Computed values

When Hf2W2C3 [R-3m] is calculated with r²SCAN+SOC, the electronic DOS in a window of about ±0.4 eV centered on the Fermi energy is 0.442 states/eV per atom.
When a Sn substitutional on In (SnIn) in Ag1 Au1 In1 [F-43m, no. 216] (1-in-8 replacement) is calculated with GGA-PBEsol (remark: doubtful), the electronic DOS in a window of about ±0.4 eV centered on the Fermi energy is 0.365 states/eV per atom.
When the neutral O self-interstitial (Oᵢ) in tetragonal rutile vanadium dioxide (simulation box of 24 atoms) is calculated with GGA-PBEsol, the electronic DOS in a window of about ±0.4 eV centered on the Fermi energy is 0.512 states/eV per atom, the spin polarisation of the electronic states near the Fermi level is 68.33 %, the net magnetic moment of the simulation cell (spin only) is 7.817 μB and the highest spin moment of any atom is 0.828 μB.
When a neutral Ag vacancy in AgCuAs2S2 [Pmn21] (24-atom cell) is calculated with GGA-PBEsol (remark: doubtful), the electronic DOS in a window of about ±0.4 eV centered on the Fermi energy is 0.177 states/eV per atom.